Simulation summary

Ti(NH₂)Br₄* dissociation to Ti(NH₂)Br₃* + Br* on the TiN(100) surface exposing both N and Ti
functional: optB88-vdW//rev-vdW-DF2
remark: the same calculation in rev-vdW-DF2 missed its lab check
forward activation barrier from the adsorbed reactant: 0.47 eV

Al(N(CH₃)₂)(CH₃)* → Al(N(CH₃)₂)* + CH₃* on the Al-terminated Al₃Ta(110) surface
functional: rev-vdW-DF2
remark: this method missed its lab check
forward activation barrier from the adsorbed reactant: 1.05 eV

reaction Mo((CH3)3CNH)N* → Mo((CH3)3CN)N* + H* on Mo/N-terminated β-Mo2N(001)
functional: RPBE//rev-vdW-DF2
forward activation barrier from the adsorbed reactant: 1.09 eV

reaction cyclo[CH(SiCl3)CHCHCHCH]* → cyclo[CH(SiCl2)CHCHCHCH]* + Cl* on Si-terminated hexagonal MoSi2(10-11)
functional: r2SCAN+rVV10//rev-vdW-DF2
remark: the same calculation in rev-vdW-DF2 missed its lab check; the barrier may be too low, as DFT didn't follow the whole path
forward activation barrier from the adsorbed reactant: 1.58 eV
apparent activation barrier, referenced to the gas-phase reactant: 0.02 eV

O-transfer step from adsorbed CCHCHC(C)O to the Rh(211) surface, CCHCHC(C)O* → CCHCHCC* + O*
functional: optB88-vdW//rev-vdW-DF2
remark: the same calculation in rev-vdW-DF2 missed its lab check
forward activation barrier from the adsorbed reactant: 1.41 eV

H-transfer step from adsorbed NH₂NH to the Mo(321) surface, NH₂NH* → NH₂N* + H*
functional: optB88-vdW//rev-vdW-DF2
remark: the same calculation in rev-vdW-DF2 missed its lab check
forward activation barrier from the adsorbed reactant: 0.95 eV

CHCN* dissociation into CH* and CN* on Ni(111)
functional: optB88-vdW//rev-vdW-DF2
remark: the same calculation in rev-vdW-DF2 missed its lab check
forward activation barrier from the adsorbed reactant: 0.76 eV

splitting of surface-bound CH₃NCH into surface-bound CH₃NC and one hydrogen adatom on the silicon/titanium-terminated (131) face of C54 TiSi₂ (a-axis shortest, c-axis longest)
functional: rev-vdW-DF2
remark: this method missed its lab check
forward activation barrier from the adsorbed reactant: 0.75 eV